Simulation summary

r²SCAN gives FeCo3Al2 (P-3m1) a shear modulus of 117 GPa and a Young's modulus of 292 GPa.
r²SCAN gives La4GeAsTe2 (P2/m) a shear modulus of 35 GPa and a Young's modulus of 88 GPa.
r2SCAN+rVV10 predicts that the tantalum nickel germanide TaNiGe (Pnma) has a shear modulus of 87 GPa and a Young's modulus of 230 GPa.
r²SCAN gives Zn2GeTe4 (I-42m) a shear modulus of 19 GPa and a Young's modulus of 48 GPa.
r2SCAN+rVV10 predicts that SrTa4O11 (P6322) has a shear modulus of 45 GPa and a Young's modulus of 126 GPa.
r²SCAN predicts that intermetallic Y6Ni2Rh (Immm) has a shear modulus of 24 GPa and a Young's modulus of 64 GPa.
r²SCAN predicts that intermetallic LaSn2 (Cmmm) has a shear modulus of 28 GPa and a Young's modulus of 70 GPa.
r2SCAN+U predicts that the lanthanum magnesium molybdenum oxide La4MgMo2O12 (P-1) has a shear modulus of 73 GPa and a Young's modulus of 186 GPa.
r2SCAN+rVV10 gives the silver lead chloride Ag3Pb2Cl7 (Cmc2_1) a shear modulus of 8 GPa and a Young's modulus of 22 GPa.
r2SCAN+rVV10 gives the lithium magnesium bromide Li2MgBr4 (Cmmm) a shear modulus of 16 GPa and a Young's modulus of 40 GPa.
r2SCAN+rVV10 predicts that ordered MgSe0.5S0.5 (P-4m2) has a shear modulus of 19 GPa and a Young's modulus of 51 GPa.
r²SCAN predicts that the zinc gallium aluminum sulfide ZnGaAlS4 (I-4) has a shear modulus of 31 GPa and a Young's modulus of 78 GPa.
r2SCAN+rVV10 gives intermetallic Sc5Tl2Bi2 (Cmce) a shear modulus of 36 GPa and a Young's modulus of 93 GPa.
r²SCAN gives the calcium osmium oxide CaOsO3 (Pnma) a shear modulus of 75 GPa and a Young's modulus of 201 GPa.
r²SCAN predicts that Cr5Se8 (C2/m) has a shear modulus of 25 GPa and a Young's modulus of 62 GPa.
r2SCAN+U predicts that the sodium molybdenum oxide Na3MoO4 (Pmn2_1) has a shear modulus of 14 GPa and a Young's modulus of 37 GPa.
r²SCAN predicts that Li2HgSiO4 (I-42m) has a shear modulus of 43 GPa and a Young's modulus of 112 GPa.
r²SCAN gives ordered InSb0.5P0.5 (R3m) a shear modulus of 26 GPa and a Young's modulus of 68 GPa.
r²SCAN gives CdZnGe2P4 (I-4) a shear modulus of 46 GPa and a Young's modulus of 115 GPa.
r2SCAN+rVV10 predicts that Pd3Se2 (R32) has a shear modulus of 33 GPa and a Young's modulus of 90 GPa.
r²SCAN predicts that ZrGe2 (zirconium digermanide) (Cmcm) has a shear modulus of 79 GPa and a Young's modulus of 193 GPa.
When CaFeSi2O6 (C2/c) is measured, the shear modulus is 61 GPa (hedenbergite, single crystal, 298 K, isotropic aggregate value). r2SCAN+U+rVV10 gives hedenbergite (CaFeSi2O6) a shear modulus of 55 GPa and a Young's modulus of 144 GPa.
r²SCAN predicts that the lanthanum gold aluminum germanide LaAu2AlGe (P4/nmm) has a shear modulus of 45 GPa and a Young's modulus of 119 GPa.
r2SCAN+rVV10 predicts that the magnesium cadmium selenide Mg2CdSe3 (Cc) has a shear modulus of 16 GPa and a Young's modulus of 44 GPa.
r²SCAN predicts that the manganese vanadium oxide MnVO4 (Imma) has a shear modulus of 76 GPa and a Young's modulus of 189 GPa.
r²SCAN predicts that the lithium beryllium arsenide LiBeAs (P4/nmm) has a shear modulus of 38 GPa and a Young's modulus of 92 GPa.
r²SCAN gives intermetallic Fe3Zn (Cmmm) a shear modulus of 67 GPa and a Young's modulus of 177 GPa.
When As2S3 (amorphous) is measured, the shear modulus is 6 GPa. When As2S3 (amorphous, glass) is measured, the Young's modulus is 15.85 GPa. r2SCAN+rVV10 gives orpiment (diarsenic trisulfide) a shear modulus of 14 GPa and a Young's modulus of 34 GPa.
r2SCAN+U gives Cu4O(PO4)2 (Pnma) a shear modulus of 47 GPa and a Young's modulus of 124 GPa.
r²SCAN predicts that intermetallic PtAg7 (Fm-3m) has a shear modulus of 39 GPa and a Young's modulus of 105 GPa.
r²SCAN gives Mg2SnGeN4 (I-42m) a shear modulus of 78 GPa and a Young's modulus of 199 GPa.
r²SCAN gives Sr2CuGa (R3m) a shear modulus of 10 GPa and a Young's modulus of 25 GPa.